Calculated properties

| crystal | space group | case | theory | remark | result | lab value |
|---|---|---|---|---|---|---|
| GaAl3P2Sb2 | Amm2 | - | r²SCAN+D3(BJ) | doubtful | static εr 11.5 | - |
| U₂N₂Se | No. 164 | - | GGA-PBEsol | - | density of states within about 0.2 eV of the Fermi energy 1.896 states/eV per atom; electron spin polarization in an energy window around EF 56.53 %; max. atomic spin moment ms 1.237 μB | ordered moment 2.2 μB (for U, 4.2 K) |
| Cd₂SeO | No. 115 | - | r²SCAN | - | E_form -0.91 eV/atom | - |
| hexagonal HgO | - | under biaxial strain of -0.75% in the (101̄0) plane | vdW-DF-C09 | - | E(ε) − E(0) 0.461 meV atom⁻¹; mean in-plane stress σ∥ (positive = tensile) -0.668 GPa | - |